Calculated properties

PET-MAD-S 1.6 (machine-learned potential) predicts that TiSn3S4Te4 [C2] (+0.75% biaxial strain in the (100) plane) has an elastic strain energy of 0.448 meV atom⁻¹ and a mean biaxial stress (tension positive) of 0.339 GPa.